Computed values

the reaction MoO2I2* → MoO2I* + I* on Mo(321) precovered with 5.4 Al per nm², 1.11 nm² cell | optB88-vdW//rev-vdW-DF2 (remark: the same calculation in rev-vdW-DF2 missed its lab check on clean surfaces' barriers) | transition-state energy relative to the gas-phase reactant -5.62 eV | TS energy shift, covered minus clean surface, gas-referenced 1.08 eV
HCOOH(ads) → CHOH(ads) + O(ads) on Ru(10-15) at a PhEt precoverage of 1.8 nm⁻², 1.69 nm² cell, PhEt: ethylbenzene | rev-vdW-DF2 (remark: this method missed its lab check on clean surfaces' barriers; any barrier to entering the layer is left out) | transition-state energy relative to the gas-phase reactant -0.49 eV
O2* → 2 O* on hfac-precovered Rh(111) (1.3 hfac nm⁻²), 1.57 nm² cell, hfac: hexafluoroacetylacetonate | rev-vdW-DF2 (remark: this method missed its lab check on clean surfaces' barriers; any barrier to entering the layer is left out) | transition-state energy relative to the gas-phase reactant -1.57 eV
reaction Ni(iPr-dad)2* → Ni(iPr-dad)* + iPr-dad* on Ni/Si-terminated NiSi(111) precovered with 3.9 Cl per nm², 1.54 nm² cell, iPr-dad: 1,4-diisopropyl-1,4-diazabutadiene | optB88-vdW//rev-vdW-DF2 (remark: the same calculation in rev-vdW-DF2 missed its lab check on clean surfaces' barriers; the search may have missed a lower arrangement of the layer) | transition-state energy relative to the gas-phase reactant -0.06 eV
reaction Ir(cod)(Cp)* → Ir(Cp)* + cod* on Ir(211) precovered with 1.6 (Cp) per nm², 1.82 nm² cell, cod: 1,5-cyclooctadiene | RPBE//rev-vdW-DF2 (remark: the barrier may be far too high, as the path may not begin at the reactant's lowest pose; the path may rise further; any barrier to entering the layer is left out; only an estimate, as no saddle converged) | transition-state energy relative to the gas-phase reactant 2.08 eV
SiHCl3(ads) → SiCl3(ads) + H(ads) on C54 TiSi2(111) (Si termination, CH3CH(CH3)O precoverage 4.4 nm⁻²), periodic surface cell of 1.36 square nanometres | rev-vdW-DF2 (remark: this method missed its lab check on clean surfaces' barriers; the layer has a lower arrangement that the search missed; the barrier may be too high, as the path starts above the reactants' lowest state; the surface itself rearranges; counts from the reactant's rearranged layer; the top may be too high, as its layer is in a higher form than the reactant's; the search may have missed a lower arrangement of the layer; the barrier may be too low, as DFT didn't follow the whole path) | transition-state energy relative to the gas-phase reactant 1.38 eV
the reaction Al(C2H5)3* → Al(C2H5)2* + C2H5* on Al-terminated γ-TiAl(110) precovered with 8.8 Cl per nm², 1.37 nm² cell | optB88-vdW//rev-vdW-DF2 (remark: the same calculation in rev-vdW-DF2 missed its lab check on clean surfaces' barriers; the surface itself rearranges; counts from the reactant's rearranged layer; the top may be too high, as its layer is in a higher form than the reactant's; the search may have missed a lower arrangement of the layer; may include a further rebuilding of the surface; the layer is metastable; any barrier to entering the layer is left out) | transition-state energy relative to the gas-phase reactant -0.45 eV
surface reaction SiH3N(CH3)2* → SiH2N(CH3)2* + H* on silicon-terminated tetragonal WSi2(112) precovered with 9.6 CO/nm², periodic surface cell of 1.24 square nanometres | optB88-vdW//rev-vdW-DF2 (remark: the same calculation in rev-vdW-DF2 missed its lab check on clean surfaces' barriers; the layer has a lower arrangement that the search missed; the barrier may be far too high, as the path may not begin at the reactant's lowest pose; the saddle has no imaginary mode on a rigid slab; the surface itself rearranges; counts from the reactant's rearranged layer; the search may have missed a lower arrangement of the layer; may include a further rebuilding of the surface; the layer is metastable; any barrier to entering the layer is left out) | transition-state energy relative to the gas-phase reactant 0.08 eV